Compound & Case & Functional & Remark & d_I-Ti [angstrom] & Height h above the top non-H atom of the adsorbate-free slab [angstrom] \\
\hline
clean CoSi2(111) surface with Si–Co–Si trilayer termination & I atom (bonded to Ti) of intact adsorbed TiI4, adsorption density 0.91 nm⁻² & r2SCAN+rVV10 & partly dissociated, with a bond stretched by over 18%; at best metastable, as a reacted form is lower & 2.60 & 3.6 \\